{"formula": "Al1 Ca1 La1(10-12) surface", "sg": "P6_3/mmc", "xc": "r2SCAN meta-GGA", "surface energy per unit area [J/m^2]": 0.9}
{"formula": "B1 Ba1 Bi1 O4(001) surface", "sg": "Pnma", "xc": "r2SCAN meta-GGA", "surface energy per unit area [J/m^2]": 0.4}
{"formula": "K2Pd2Sb", "sg": "R-3m", "xc": "r2SCAN meta-GGA", "magnetic moment per atom [Bohr magnetons per atom]": 0.0}
{"formula": "scheelite-type strontium molybdate(VI)", "sg": "I4_1/a", "xc": "r²SCAN+rVV10", "electron effective mass [m_0]": 2.88}
{"formula": "Al4 C4 Si1", "sg": "Pnma", "xc": "HSE06 hybrid DFT", "ΔH_f [eV/atom]": -0.2}
{"formula": "nevskite (bismuth monoselenide)", "xc": "rev-vdW-DF2", "magnetic moment per atom [Bohr magnetons per atom]": 0.0}
{"formula": "Fe3 Pd1", "sg": "Fm-3m", "xc": "r2SCAN meta-GGA", "theoretical density [g/cc]": 8.83, "atomization energy per atom [eV/atom]": 4.51, "density of states at the Fermi level [per eV per atom]": 0.62}
{"formula": "CaPd4Au8", "sg": "I4/mmm", "xc": "RPBE", "ΔE_ads(OOH) at the RPBE level [eV]": 3.15}
{"formula": "Cu2 O5 V1(001) surface", "sg": "P2_1/c", "xc": "r²SCAN+U+rVV10", "surface energy per unit area [J/m^2]": 0.7}
{"formula": "In8Ir(PF6)7F6", "sg": "P-1", "xc": "r2SCAN meta-GGA", "remark": "the magnetic order is undecided", "magnetic moment per atom [Bohr magnetons per atom]": 0.0}
{"formula": "Zr3Te2S4", "sg": "P-3m1", "xc": "r2SCAN meta-GGA", "volume [Å³/atom]": 27}
{"formula": "VPd15B8", "sg": "Cm", "case": "dilute V solute", "xc": "DFT-LDA", "impurity solution enthalpy [eV]": 0.81, "dopant solution energy at the solubility limit [eV]": 2.98, "dopant relaxation volume [Å³]": -0.5, "dopant–vacancy binding energy [eV]": 0.28}
{"formula": "Mo1 O3 Y1(100) surface", "sg": "Pnma", "xc": "the study of adsorption in HSE06 (starting from r²SCAN's structures)", "adsorption energy E_ads of H at the HSE06 level [eV]": -0.90}
{"formula": "C1 Nb3(100) surface", "sg": "Pmmn", "xc": "r2SCAN meta-GGA", "surface energy per unit area [J/m^2]": 2.5}
{"formula": "NdSb3Se6", "sg": "P21/m", "case": "Se on Sb's site", "xc": "the study of a defect in HSE06 (with r²SCAN+rVV10's lattice and size correction)", "remark": "4f levels left out", "HSE06 donor ionization energy [eV]": 0.92, "acceptor transition level of the defect above the valence band maximum (HSE06) [eV]": 0.22, "distance of the deepest charge transition level from the closer band edge, calculated with HSE06 [eV]": 0.22}
{"formula": "Cu1 Ge1 Y2(001) surface", "sg": "Amm2", "xc": "r2SCAN meta-GGA", "surface energy per unit area [J/m^2]": 0.9}
{"formula": "rutile tin(IV) oxide(110) surface", "xc": "G0W0@r²SCAN, with the vacuum from r²SCAN", "EA (G0W0) [eV]": 6.27, "ionisation energy of the most stable surface (G₀W₀) [eV]": 9.59, "experiment": "SnO2 (P42/mnm): electron affinity = 4.8 eV, ionisation energy = 7.9 eV (valence band maximum relative to vacuum)"}
{"formula": "Heusler Co2NbAl", "sg": "Fm-3m", "case": "face: (1 0 0)", "xc": "r2SCAN meta-GGA", "surface energy of the most stable (100) termination [J/m^2]": 2.54}
{"formula": "CaGeO3 perovskite", "sg": "Pnma", "case": "(100) surface", "xc": "r2SCAN meta-GGA", "surface energy per unit area [J/m^2]": 1.3}
{"formula": "chalcopyrite MgSnAs2", "sg": "I-42d", "xc": "G0W0@r²SCAN (with r²SCAN's spin-orbit coupling added)", "calculated minimum direct band gap (G0W0+SOC) [eV]": 1.42, "calculated G0W0+SOC direct–fundamental gap difference [eV]": 0.00}
{"formula": "Ca1 Ni1 O8 S2", "sg": "C2/m", "xc": "r²SCAN+U", "G [GPa]": 42, "modulus of elasticity in tension [GPa]": 105}
{"formula": "ordered MgTe0.25Se0.75", "sg": "R3m", "xc": "r²SCAN+rVV10", "theoretical density [g/cc]": 3.45, "ΔE vs. competing phases [meV per atom]": 37, "atomization energy per atom [eV/atom]": 3.56}
{"formula": "Au1 Te4 Y5", "sg": "I4/m", "xc": "r2SCAN meta-GGA", "ΔH_f [eV/atom]": -1.4}
{"formula": "In1 S3 Si1", "sg": "P-31m", "xc": "optB86b-vdW", "ΔH_f [eV/atom]": -0.6}